| crystal | space group | case | method | mean outward NN displacement Δr around the defect [Å] | largest host-atom relaxation distance [Å] |
|---|---|---|---|---|---|
| Sn2GeSiO8 | Cmmm | neutral O vacancy (next to 1 Si and 2 Sn), 24-atom cell | DFT (PBE) | -0.092 | 0.225 |
| ordered Ge₀.₅SiSn₀.₅C | P3m1 | neutral Si on the Ge site (site 2 of 2), supercell size: 36 atoms | r2SCAN meta-GGA | -0.029 | 0.030 |